Computed values

SiO₂(101) (α-cristobalite, 4.9 single silanols/nm²), band of the Hf-O stretch of OH bonded to Hf and Ta (mixed with the Ta-O stretch of OH bonded to Hf and Ta; one mode per cell) at the reacting site after the step Ta-O-H* + HfCl4 → Ta-O-HfCl3* + HCl (earlier: TaCl5 binds at O-H and loses Cl as HCl, then H2O replaces the grafted group's Cl with OH, releasing HCl (four times)), A_cell = 1.6 nm² | r²SCAN+rVV10 (remark: such values missed their lab check in r2SCAN+rVV10; the product may have lower forms) | ω_harm: 437 cm^-1 | harmonic band position after H → D exchange: 398 cm^-1